DFT results

* Hg4STe3 in No. 156: r2SCAN+D3(BJ) volume 32.5 Å³/atom
* ZrPtSn in F-43m, -3% uniaxial strain along [001]: PET-OMAD-S (machine-learned potential) (remark: without LO-TO splitting) highest zone-center phonon frequency 206 cm-1
* Ca4SnTe5 in I4/mmm: hybrid DFT (HSE06) mean electron effective mass 0.14 m_e
* Al5NAs3Sb in No. 8: hybrid DFT (HSE06) formation energy -0.51 eV/atom
* ScAg2NaCl6 in No. 148: DFT (PBEsol) shear modulus (Hill average) 10.52 GPa, Young's modulus (Hill average) 28.25 GPa, elastic constant C11 42.72 GPa, elastic constant C12 22.65 GPa, elastic constant C13 23.53 GPa, elastic constant C33 45.38 GPa
* Ga5Al2SbAs6 in R3m: DFT (r2SCAN) volume 23.6 Å³/atom
* Cu2ZnGeTe4 in I-42m, -1.5% uniaxial strain along [110]: DFT (PBEsol) volume 26.4 Å³/atom
* SrZn2P2 in P-3m1, at 12 GPa: vdW-DF-C09 volume 17.8 Å³/atom
* Ga2AgW in No. 123: PET-OMAD-S (machine-learned potential) (remark: without LO-TO splitting) highest zone-center phonon frequency 214 cm-1
* NiPtCo2Fe2 in No. 123: r2SCAN+rVV10 (remark: doubtful: it includes the strain energy of another functional's geometry) formation energy -0.12 eV/atom
* PtGdInGe2 in No. 119: SevenNet-l3i5 (machine-learned potential) bulk modulus 88 GPa
* Al2SnSe in I-42d: DFT (LDA) (remark: doubtful: it includes the strain energy of another functional's geometry) formation energy -0.23 eV/atom
* LaRhSn3 in I4mm: DFT (PBEsol) elastic constant C33 131.1 GPa, elastic constant C44 19.86 GPa, Poisson's ratio (Hill average) 0.348, longitudinal speed of sound in a polycrystal 3.908 km/s, transverse speed of sound in a polycrystal 1.887 km/s, elastic Debye temperature 217.6 K
* In2Cu3Ge in No. 191: MACE-MPA-0 (machine-learned potential) shear modulus (Hill average) 23.87 GPa, Young's modulus (Hill average) 64.90 GPa, elastic constant C11 119.5 GPa, elastic constant C12 69.01 GPa, elastic constant C13 54.12 GPa, elastic constant C33 103.0 GPa
* hexagonal magnesium diboride: DFT (r2SCAN) lattice constant a 3.071 Å, lattice constant c 3.502 Å, density 2.666 g/cm³, mean distance to the nearest neighbour 2.013 Å, mean distance from Mg to its 12 nearest neighbours 2.492 Å; vs lab value: a = 3.083, c = 3.52 Å (polycrystal, from 98% crystalline boron), density 2.57 g/cm³ (hexagonal, 298 K)
* AuO in No. 131: DFT (PBEsol) elastic constant C13 135.2 GPa, elastic constant C33 225.1 GPa, elastic constant C44 4.46 GPa, Poisson's ratio (Hill average) 0.460
* Al2Cu2S3Te in No. 5, +0.75% biaxial strain in the (100) plane: DSH calculated band gap 2.91 eV
* trigonal barium disilicide, -1.2% uniaxial strain along [0001]: DFT (PBEsol) lowest optical phonon at the zone centre (negative if imaginary) 146.7 cm⁻¹
* HfLa2SrO6 in No. 148: DFT (PBEsol) lowest optical phonon at the zone centre (negative if imaginary) 115.1 cm⁻¹, mean electronic relative permittivity 4.452, long-wavelength refractive index (mean over directions) 2.110, birefringence (extraordinary less ordinary index) -0.043
* Ag4PdSr in No. 187, on the lattice of SrPdCu4: DFT (r2SCAN) density of states within about 0.2 eV of the Fermi level 0.223 states/eV per atom
* In2Au2MgCa in No. 164, on the lattice of SrMgAu2In2: DFT (PBEsol) (remark: without LO-TO splitting) highest zone-center phonon frequency 181 cm-1
* Al3GaInN5 in No. 160: AK13 mean electron effective mass 0.33 m_e
* Al2Ga2BP5 in No. 160, +1% biaxial strain in the (10-10) plane: DFT (r2SCAN) lattice constant c 46.71 Å, density 3.144 g/cm³, mean distance to the nearest neighbour 2.249 Å, shortest distance from P to its first shell of neighbours 1.984 Å, longest distance from P to its first shell of neighbours 2.377 Å, strain normal to the (10-10) plane -0.608 %
* ZnAg3 in Pmmm: DFT (r2SCAN) phonon-limited resistivity at 300 K 4.0 μΩ cm